crystal & space group & method & result \\
\hline
Na$_2$CaSnS$_4$ & I$\bar{4}$ & DFT-r2SCAN & D$_{calc}$ 2.41 g/cm^3; signed distance to the hull of all other phases (positive above) 113 meV per atom; cohesive energy E$_c$ 3.68 eV per atom \\
CuCd$_2$GaS$_4$ & I$\bar{4}$2m & DFT-r2SCAN & D$_{calc}$ 4.63 g/cm^3; signed distance to the hull of all other phases (positive above) 26 meV per atom; cohesive energy E$_c$ 3.32 eV per atom \\
Hf$_4$BN$_3$ & Cmcm & DFT-r2SCAN & D$_{calc}$ 13.37 g/cm^3; signed distance to the hull of all other phases (positive above) 51 meV per atom; cohesive energy E$_c$ 7.37 eV per atom; N(E$_F$) 0.30 per eV per atom \\
Ba24Bi15SbO64 & R3m & DFT-r2SCAN & D$_{calc}$ 6.53 g/cm^3; signed distance to the hull of all other phases (positive above) 99 meV per atom; cohesive energy E$_c$ 4.51 eV per atom \\